Calculated properties

1. GaN [P6₃mc, hexagonal], wurtzite, uniaxial compression along [101̄0], all other stress components relaxed: r2SCAN meta-GGA shortest interatomic distance d(Ga–N) at the highest stress for pairs that were neighbours before straining 1.9 Å, d_max(Ga–N) at peak stress over pairs that are neighbors at zero strain 1.95 Å
2. gaseous Ga(nacnac)3, nacnac: N,N'-dimethyl-2,4-pentanediiminato: PBE0-D3(BJ) shortest Ga–N bond distance between the central atom and a ligand 2.051 Å, d_max(Ga-N), center to ligand 2.104 Å, intrinsic atomic orbital (IAO) charge of the central Ga atom 0.85 e, q_Bader(Ga), central atom 1.86 e